Computed values

When CuRuFeMnTi2 (P4/nmm) is calculated with r2SCAN (remark: the magnetic order is undecided), the site magnetic moment (max.) is 3.65 Bohr magnetons and the E(lowest non-FM order) − E(FM) is -152 meV per magnetic atom.